Q: What does PBEsol give for tetragonal CaNiO2 in P4/mmm (at 12 gigapascals)?
A: The volume is 10 Å³ per atom.

Task: estimate the r2SCAN result for monoclinic Si2C3 in C2/m.
Answer: hole mass (harmonic mean over directions) 0.404 m_e and median energy of the optical transitions 6.202 eV

Task: estimate the PBEsol result for orthorhombic GeSn6C in Amm2.
Answer: density of states within about 0.2 eV of the Fermi level 0.320 states/eV per atom

Q: What does r2SCAN give for monoclinic Sr3Ga2As4 in C2/c ((100) in-plane biaxial strain of +0.8%)?
A: The volume is 27 Å³ per atom.

Q: What does BEEF-vdW give for rhombohedral MgV3Fe8 in R3m (lattice parameters set to MgTa3Fe8 values) (remark: doubtful)?
A: The density of states within about 0.4 eV of the Fermi level is 1.052 states/eV per atom, the spin polarisation near the Fermi level is -24.56 % and the largest spin moment on one atom is 2.164 μB.

Task: estimate the SevenNet-l3i5 (machine-learned potential) result for Cd4Pd2GaAl in P-6m2 (-1.2% biaxial strain in the (0001) plane).
Answer: energy relative to the unstrained cell 2.612 meV/atom and mean in-plane stress, positive in tension -1.856 GPa

Task: estimate the PET-OMat-S (machine-learned potential) result for monoclinic Hg2InBi5 in Cm (remark: doubtful: it relaxed to a cell whose proportions differ from the given one's by over 8%).
Answer: bulk modulus 30 GPa

Task: estimate the SevenNet-0+D3(BJ) (machine-learned potential) result for LuScCu2O2Se2 in P4mm (-1.5% uniaxial strain along [110]).
Answer: volume 15 Å³ per atom

Task: estimate the PBEsol result for monoclinic CoAu2CuSn2 in C2/m.
Answer: volume 17 Å³ per atom

Q: What does MGGAC give for rhombohedral MoSbF6 in R-3?
A: The hole mass (harmonic mean over directions) is 2.894 m_e and the largest spin moment on one atom is 2.616 μB.

Task: estimate the HSE06 result for SrTe3 in P-421m (at 0.5 GPa).
Answer: volume 33 Å³ per atom

Q: What does MS1 give for RbIBr in Cm (remark: doubtful: it includes the strain energy of another functional's geometry)?
A: The formation energy is -1.3 eV per atom.